Computed values

single Br atom on freestanding graphene with one N-substituted nanopore (six-carbon ring removed, all 6 rim C atoms replaced)
functional: transition-state theory on rev-vdW-DF2 on r²SCAN+rVV10 geometries
remark: not checked against measurements; rough, by a factor of ten or more; no tunnelling
base-10 logarithm of the through-sheet barrier-crossing rate in s⁻¹ (from the landing position, 25 °C): 5.6
base-10 logarithm of the through-sheet barrier-crossing rate in s⁻¹ (from the landing position, 400 °C): 9.2

single Si atom interacting with a perfect free-standing monolayer of 1H-WS2
functional: transition-state theory on rev-vdW-DF2 on r²SCAN+rVV10 geometries
remark: not checked against measurements; bonds of the sheet break open; the atom probably desorbs more easily than it passes; assumes that the spin changes freely; rough, by a factor of ten or more; no tunnelling
base-10 logarithm of the through-sheet barrier-crossing rate in s⁻¹ (from the landing position, 25 °C): -44.9
base-10 logarithm of the through-sheet barrier-crossing rate in s⁻¹ (from the landing position, 400 °C): -13.6